Simulation summary

compound	space group	system	functional	remark	result
Sn3S2Se4	-	ultrathin sheet	LDA	-	calculated smallest valence-to-conduction band gap at the same k-point 0.769 eV
Cd3ZnN	Pm-3m, no. 221	-	PET-OMat-S (machine-learned potential)	-	formation energy per atom 0.48 eV atom⁻¹
Al4P2AsSb	Pmm2	+3% uniaxial strain along [001]	GFN1-xTB (tight binding)	without LO-TO splitting	highest phonon wavenumber at q = 0 (without LO–TO splitting) 403 1/cm
CdZnSn2O6	R3, no. 146	-	PBEsol	-	unit-cell edge length a 5.415 Å; cell length c 14.42 Å; crystallographic density Dx 6.956 g/cm3; ⟨dNN⟩ 2.065 Å
GeSi2N4	Pm, no. 6	-0.8% biaxial strain in the (100) plane	PBE	doubtful	hole eff. mass (directional harmonic avg.) 1.279 m_0
CdZn3O4	Amm2, no. 38	-	PBEsol	-	mean atomic volume 12.9 A^3/atom
Mg2CdZnS4	P4mm, no. 99	-	PBE	-	wavenumber of the lowest-lying optical phonon at the Brillouin zone centre (negative if imaginary) -66.39 1/cm; average ε∞ 7.287; zero-frequency electronic refractive index (directional average) 2.700
ZrNb4VN6	P3m1, no. 156	-	PBE	-	calculated bandgap energy 0.00 eV
HfTaNbC3	P3m1, no. 156	-	r2SCAN	-	crystallographic density Dx 11.68 g/cm3; ⟨dNN⟩ 2.249 Å; unit-cell edge length a 3.202 Å; cell length c 7.819 Å; mean Hf-site bond distance (CN = 6) 2.289 Å
NaCl-type scandium antimonide	-	+2% uniaxial strain along [001]	LDA	without LO-TO splitting	highest phonon wavenumber at q = 0 (without LO–TO splitting) 231 1/cm
Al3InAs4	P-43m	-0.5% uniaxial strain along [110]	PBE+D3	-	strain energy Es 0.192 meV per atom; uniaxial stress (+ tensile, − compressive) -0.481 GPa
zirconium monotelluride (ZrTe)	F-43m, no. 216	-	MACE-MPA-0 (machine-learned potential)	-	formation energy per atom -0.07 eV atom⁻¹